Simulation summary

Within r2SCAN meta-GGA, an H atom (neighbours Ga at 1.58 Å (which has 3 O), In at 2.21 Å (4 O); nearest O at 2.72 and 2.76 Å) at an O vacancy holding one H (charge -1; as H on metal; the missing O was bonded to 2 In and 1 Ga; nearest metals Ga at 1.6 Å, In at 2.3 Å, Ga at 3.3 Å, In at 3.6 Å and In at 3.7 Å) in amorphous InGaZnO4 of low density (4.75 g/cm³) (remark: such values missed their lab check, which had only other elements; a learned potential made the glass; metals trap two of the electrons, and in HSE06 such forms are almost never as stable as charge +1) is found to have a ²H C_Q of 0.084 MHz and an asymmetry parameter η of the electric field gradient tensor of 0.07.